1. the reaction Ru(dmbd)(CO)3* → Ru(CH3C(CH)C(CH2)CH3)(CO)3* + H* on Ru(0001) precovered with 5.0 O per nm², 1.59 nm² cell, dmbd: 2,3-dimethylbutadiene: rev-vdW-DF2 (remark: this method missed its lab check on clean surfaces' barriers) E_a from the adsorbed reactant 0.97 eV, apparent activation energy relative to the gas-phase reactant -2.05 eV
2. the reaction cyclo[C(CC)CCCHCHCH]* → CCHCHCHC(C)CC* on Mo(321): RPBE//rev-vdW-DF2 E_a from the adsorbed reactant 0.88 eV